At the r2SCAN level, LuPd3 in Pm-3m (r2SCAN structure) shows a mean Fermi velocity of 6.71 ×10⁵ m/s.
At the RPBE//rev-vdW-DF2 level, the decomposition of chemisorbed or physisorbed SiH₃F to surface-bound SiH₂F and H on Si/Ti-terminated Ti₅Si₃(0001) (remark: not checked against measurements; the program warned about an electronic state; its magnetic state may differ from rev-vdW-DF2's) shows a reaction energy (each species adsorbed separately) of -0.86 eV.
According to LAK + Boltzmann transport, pristine, atomically flat Cu(211) surface of fcc Cu (primitive surface unit cell) (remark: the same calculation in r2SCAN missed its lab check) has a diffuseness 1 - p of electron scattering (share of drift momentum lost, 0 if specular) of 0.396, an added resistivity times thickness per surface of a thick film (averaged over current directions) of 4.75 μΩ cm nm, an added resistivity times thickness per surface of a thick film (current along [01-1]) of 3.83 μΩ cm nm, an added resistivity times thickness per surface of a thick film (current along [1-1-1]) of 5.68 μΩ cm nm, a diffuseness 1 - p of electron scattering (share of drift momentum lost, 0 if specular) (before relaxation) of 0.411 and an added resistivity times thickness per surface of a thick film (if it were fully diffuse) of 12.02 μΩ cm nm.
According to rev-vdW-DF2, Mo(C₆H₆)₂* → Mo(C₆H₆)* + C₆H₆* on Mo(110) with 1.7 C₆H₆/nm² preadsorbed (slab cell with a surface area of 1.75 nm²) (remark: this method missed its lab check on clean surfaces' barriers; DFT didn't follow the whole path) has an energy of the transition state relative to the gas-phase reactant of -2.06 eV.
At the HSE06 on r2SCAN geometries level, Si₃Ge (space group P-4m2) with substitutional P occupying 6.25% of the Ge sublattice (7.5×10²⁰ atoms/cm³) (ordered alloy, neutral dopants in a periodic supercell, undoped r2SCAN lattice parameters, without SOC) (remark: this method missed its lab check; the sampled k-points may miss some valleys) shows an optical effective mass (undoped host with as many electrons in jellium) of 0.428 m_e and a unscreened plasma energy (undoped host with as many electrons in jellium) of 1.56 eV.
At the rev-vdW-DF2 level, the (111) surface of PtSi (platinum silicide) in Pnma (outer planes as cut: Pt/Pt/Si/Pt at depths of 0.0/0.3/1.1/1.4 Å, axes: 5.7 × 3.6 × 6.0 Å) (remark: not checked against measurements) shows a work function of 5.1 eV. As measured, PtSi (Pnma) has a work function of 4.97 eV.
According to r2SCAN+rVV10, one Cl2 molecule on free-standing monolayer h-BN with a ten-atom hole (two fused rings) whose 8 rim atoms each carry one H (the relaxed defect's two sides differ, and one is called the upper, in its well within the opening) (remark: the molecule can also react with the sheet) has a calculated gap between the filled and empty levels at Γ (in a periodic sheet of 94 atoms) of 1.62 eV.
According to PBEsol ΔSCF on HSE06 geometries, an N atom (bonded to 1 H at 1.00 Å and 3 Ga at 1.95 to 1.96 Å; bonded to the added H; 1.2 Å into the GaN from the interface at the N face (000-1) of GaN) at interstitial H (charge +1; 0.2 Å into the GaN from the interface at the N face (000-1) of GaN) in a stack of pseudomorphic Al₀.₂₅Ga₀.₇₅N layer on a GaN(0001) substrate (remark: atoms' shifts narrowly missed their lab check; one small model of the interface; the alloy is an ordered stand-in) has a core-level N 1s binding-energy shift (relative to the mean line inside the GaN without the defect) of 1.05 eV, an initial-state part of the N 1s shift (relative to the mean line inside the GaN without the defect) of 0.66 eV and a final-state (screening) part of the N 1s shift (relative to the mean line inside the GaN without the defect) of 0.39 eV.
According to ωB97M-V//r2SCAN+rVV10, H2 adsorbed on amorphous Si3N4 with 4.3 NH2 and 4.3 NH per nm², carrying the product of N-H* + Ru(EtCp)(dmpd) → N-Ru(EtCp)* + Hdmpd (in-plane cell area 1.16 nm²) (remark: not checked against measurements; includes a rearrangement of the surface; one patch of a glass that a learned potential made; the precursor's own reaction is doubtful; the reference surface relaxed to a lower form; the slab has a lower form) has a molecular adsorption energy (negative if bound) of -0.27 eV.
According to transition-state theory with Eckart tunneling on ωB97M-V//ωB97X-D3(BJ), the gas-phase silylation SiH3N(CH3)2 + SiHCl3 → CH3N(CH3)SiH2SiCl3 + H2 (remark: not checked against measurements) has a log10 of the reaction probability per collision (100 °C, high-pressure limit) of -36.2, a log10 of the reaction probability per collision (200 °C, high-pressure limit) of -29.9, a log10 of the reaction probability per collision (300 °C, high-pressure limit) of -25.8 and a log10 of the reaction probability per collision (400 °C, high-pressure limit) of -22.8.
According to r2SCAN+rVV10//rev-vdW-DF2, the reaction Mo(CH3NCH2)* → Mo* + CH3NCH2* on Mo/N-terminated β-Mo2N(001) (remark: the same calculation in rev-vdW-DF2 missed its lab check; the barrier may be too low, as DFT didn't follow the whole path) has an activation barrier from the adsorbed reactant of 0.86 eV.
At the rev-vdW-DF2 level, the elementary step SiI₂CH₃* + * → SiICH₃* + I* on tetragonal WSi₂(112) with Si termination (remark: this method missed its lab check) shows an activation barrier from the adsorbed reactant of 0.36 eV.
At the r2SCAN+rVV10 level, the 10-cation-layer free-standing (11-20) slab of hexagonal wurtzite AlN (P63mc) (surface loading of 1 H₂O for every 27 Å² of each face) (remark: not checked against measurements) shows a mean cation Bader charge in cation layer 1 (counted from the surface, mean of both faces) of 2.40 e, a mean cation Bader charge in cation layer 2 (counted from the surface, mean of both faces) of 2.42 e, a mean cation Bader charge in cation layer 3 (counted from the surface, mean of both faces) of 2.41 e, a mean cation Bader charge in cation layer 4 (counted from the surface, mean of both faces) of 2.42 e and a mean cation Bader charge in cation layer 5 (counted from the surface, mean of both faces) of 2.42 e.
At the ωB97M-V/SMD//B3LYP-D4 level, the first transition state in the aqueous cleavage of the Ga-O bond of Ga(OH)2(H2O)-OIn(OH)2(H2O) (a cluster model of an oxide of In, Ga, Zn or Sn, such as IGZO or ITO) by HF with H3O⁺ (3 further explicit waters, etchant at 1 mol/L, its parts already together, a path on which the metal first binds the new group; at this point: Ga-F forms) shows a Ga-O Wiberg bond order (bond to the leaving group) of 0.53, an intrinsic atomic orbital charge on the central Ga of 1.38 e, an intrinsic atomic orbital charge on the leaving O of -0.86 e and a Ga-F Wiberg bond order (forming bond) of 0.15.
According to harmonic transition-state theory on optB88-vdW//rev-vdW-DF2, SiHF* dissociation to SiF* + H* at the (110) surface of tungsten (remark: the same calculation in rev-vdW-DF2 missed its lab check on barriers) has a log10 of the forward rate constant in s⁻¹ (200 °C) of 12.8, a log10 of the forward rate constant in s⁻¹ (300 °C) of 12.9, a log10 of the forward rate constant in s⁻¹ (400 °C) of 12.9 and a log10 of the backward rate constant in s⁻¹ (300 °C, per site at unit coverages) of 9.2.
At the r2SCAN level, wurtzite AlN alloyed with Sc at 27.1% of the cation sites ((0001)-oriented film at +1% biaxial strain, single Al₃₅Sc₁₃N₄₈ special quasirandom structure) (remark: not checked against measurements) shows a lattice constant a of 3.264 Å and a lattice constant c of 4.966 Å.
According to r2SCAN+rVV10, rutile TiO2 ((001) film clamped to the lattice of RuO2, space group P42/mnm) (remark: not checked against measurements) has a share of O in the valence band edge of 1 and a share of Ti in the conduction band edge of 0.97.
At the r2SCAN level, the O atom (of those within 4 Å) whose 1s level changes most at interstitial H (charge -1) in a-InGaO (In:Ga = 3:1) (remark: such values missed their lab check; a learned potential made the glass; some sites aren't minima in HSE06; some sites include a lasting rearrangement of the glass; most sites probably have a lower form) shows a size of the quadrupole coupling C_Q of ¹⁷O (mean over the 4 sites where it's bonded to 4 In) of 2.70 MHz.
According to LAK ΔSCF on r2SCAN geometries, a Ga atom (neighbours O at 1.82, 1.83, 1.85 and 1.91 Å; nearest metal Ga at 2.91 Å; 2.4 Å from the defect) at interstitial H (charge +1; as a hydroxyl; nearest metals Ga at 2.4 Å, Ga at 2.6 Å, In at 2.8 Å, Zn at 3.1 Å and In at 3.3 Å) in amorphous multicomponent oxide with In, Ga and Zn cations in a mole ratio of 1:1:2 (remark: not checked against measurements; a learned potential made the glass; without the cell's charged background, about 0.2 eV higher per unit of positive charge) has a core-level Ga 2p binding-energy shift (relative to its element's mean in the defect-free film) of 0.27 eV.
According to r2SCAN+rVV10, Al–Ga co-doped polar o-phase Hf₀.₅Zr₀.₅O₂ (Pca2_1) with Al on 3.12% and Ga on 3.12% of cation sites, compensated by vacancies on 1.56% of O sites (zero stress, single Hf₁₅Zr₁₅AlGaO₆₃ SQS, homogeneous polarization switching via the tetragonal phase) (remark: not checked against measurements; the tetragonal structure is distorted) has a switching barrier of 47.6 meV per formula unit, an energy of the reversed state relative to the start, with the dopants left in place of 36.9 meV per formula unit and a spontaneous polarization (half the charge switched along c) of 44.2 μC/cm².
According to r2SCAN ΔSCF on r2SCAN+rVV10 geometries, a surface Zr atom (bonded to 6 O, and to Cl of the adsorbate; 1.5 Å below the adsorbate-free surface's top heavy atom; one of 2 alike) beside the adsorbed product of the step O-H* + HfCl4 → O-HfCl3* + HCl on surface-hydroxylated m-ZrO₂(-111) (4.5 OH_br/nm²) (adsorbed at an areal density of 0.75/nm²) (remark: its lab check passed, but had no case like this; its calibration, in a metal, may not carry over; the product may have lower forms; less sure for a transition metal in a compound) has a core-level Zr 3d5/2 binding energy (from the vacuum level of the adsorbate-free surface, calibrated to one measured line) of 185.97 eV.
At the HSE06 on r2SCAN+rVV10 geometries level, a free-standing (11-20) film of 3 cation layers cut from wurtzite (P63mc) GaN (bare) (remark: not checked against measurements; the k-mesh can miss a band edge) shows an ionisation energy (mean of both faces) of 6.24 eV, an electron affinity (mean of both faces) of 3.80 eV and a calculated band gap (counting any surface states) of 2.4 eV.
According to r2SCAN+rVV10, an unsupported slab model of β-Ga₂O₃(010) built from 10 cation layers of the C2/m crystal (indices for (a, b, c) = (12.2, 3.0, 5.8) Å, 7 HF(ads) per 69 Å² on each side) (remark: not checked against measurements; sensitive to the arrangement of H) has a magnitude of the difference between its faces' vacuum levels of 0.00 eV.
According to r2SCAN on HSE06 geometries, N at the O position adjacent to N at the O position in monoclinic hafnium oxide (charge -1, spin 1/2, on the O site with 4 Hf at a mean 2.20 Å and the O site with 4 Hf at a mean 2.20 Å, about Ci symmetry, nucleus: O with 3 Hf at 2.04 to 2.15 Å, 2.97 Å from the atom with the most spin, mean of 2 alike) (remark: this charge is never the stable one) has a quadrupole coupling eQVzz/h of ¹⁷O of -0.60 MHz and a net spin on the atom (in its Voronoi cell) of 0.015 electrons.
At the scalar-relativistic r2SCAN level, the Cl + Cs system (two neutral atoms in free space) (ΔE = E_pair − ΣE_atom, lowest electronic state identified) (remark: not checked against measurements) shows an interaction energy (1.2 Å apart) of 85.30 eV, an interaction energy (1.3 Å apart) of 58.35 eV, an interaction energy (1.4 Å apart) of 39.86 eV, an interaction energy (1.5 Å apart) of 27.26 eV, an interaction energy (1.6 Å apart) of 18.54 eV and an interaction energy (1.8 Å apart) of 7.533 eV.
According to rev-vdW-DF2//r2SCAN+rVV10, the etch step *RhCl2 + *Cl → RhCl3(g) (the Rh is an adatom, and takes Cl from the terrace) on Rh(111) with a terrace Cl coverage of 1.0 nm⁻² (0.99 nm² slab cell) (remark: not checked against measurements; a higher saddle may lie on the way; its electronic state is in doubt; r2SCAN+rVV10's magnetism here may be an artefact; the open-shell product is less sure) has an overall barrier (largest rise from any state to a later one, desorption included) of 5.16 eV.
At the PBEsol level, a single Ru adatom on a pseudomorphic two-layer Cu film on Ru(0001) (remark: the same calculation in r2SCAN+rVV10 missed its lab check on metal adatoms; the adatom is metastable, as it's lower once it enters or rearranges the surface; the added element's arrangement is assumed) shows an adsorption energy from the free atom (negative if bound) of -4.419 eV.
At the PBE0-D3(BJ) level, the gas-phase reaction Mo(OEt)6 → MoH(OEt)5 + MeCHO (remark: not checked against measurements) shows an activation enthalpy at 298 K (one step) of 183.2 kJ/mol and an activation entropy at 298 K and 1 bar (one step) of -2 J/(mol K).
At the TASK on r2SCAN+rVV10 geometries level, Ta-doped 2H-WS₂ (P63/mmc, 12.5% of W sites substituted, 2.3×10²¹ cm⁻³) (layered bulk crystal, periodic neutral dopants, pristine r2SCAN+rVV10 cell, no SOC) (remark: the same calculation in HSE06 missed its lab check) shows a calculated change in the band gap (undoped host with as many holes in jellium) of 0.011 eV, an optical effective mass (undoped host with as many holes in jellium) of 0.839 m_e and a unscreened plasma energy (undoped host with as many holes in jellium) of 1.94 eV.
At the r2SCAN+rVV10 level, an F atom (bonded to Hf; one of 4 alike) of intact adsorbed HfF4 on α-cristobalite SiO₂(101) slab with single (Q3) silanols at a coverage of 4.9 nm⁻² (adsorbed at an areal density of 0.61/nm²) shows a bond length F-Hf of 1.90 Å and a height above the adsorbate-free surface's top heavy atom of 2.7 Å.
According to PBEsol, the band of the symmetric C-H stretch of CH3 bonded to C (4 modes per cell) at the reacting site after the step Hf(NEtMe)4 → Hf(NEtMe)3* + NEtMe* on adsorbate-free Si(100) with tilted dimers in a p(2×2) arrangement (1.2 nm² per periodic cell) (remark: not checked against measurements; the product may have lower forms) has an infrared intensity (per cell, field normal to the surface) of 22 km/mol.
At the B2GP-PLYP-D3(BJ)//ωB97X-D3(BJ) level, the gas-phase ion-pair formation e⁻ + MoCp2(NH2)2 → MoCp(NH2)2⁺ + Cp⁻ + e⁻ (remark: not checked against measurements; a ground state's spin is unsure) shows a thermochemical threshold energy at 0 K of 6.75 eV.